Calculated properties

compound & symmetry & case & method & remark & D(E) averaged from about 0.4 eV below to about 0.4 eV above E$_{F}$ [states/eV per atom] \\
\hline
NbWSe3Te & P3m1 & neutral Te vacancy, 24-atom cell & PW91 & doubtful & 0.489 \\
NbSiC$_{2}$ & R3m, no. 160 & P at the C position (PC) (next to 3 Nb and 1 Si), on 1 of 14 sublattice sites & optB88-vdW & - & 0.415 \\